crystal	symmetry	case	functional	result
hexagonal SrTa4O11	P6_322, no. 182	calcium incorporated on the tantalum sublattice (Ca_Ta) (site 2 of 2), 1/8 substitution	PBEsol	net spin moment of the cell 3 μB; largest spin moment on one atom 0.447 μB
(11-20)-oriented trigonal TaWN surface	P3m1, no. 156	thickness t = 7.6 Å	vdW-DF	work function 3.6 eV